Calculated properties

- Bi2Ta3S6 (P63/mcm), neutral O interstitial defect (O_{i}), 44-atom cell: r2SCAN meta-GGA greatest distance moved by any host atom 2.829 Å
- SnCdPAs (I212121), substitutional Se on the As site (SeAs), 1 in 8: HSE06 hybrid DFT theoretical widest band gap in the vicinity of the Fermi level 0.538 eV, theoretical electronic gap between occupied and empty levels 0.000 eV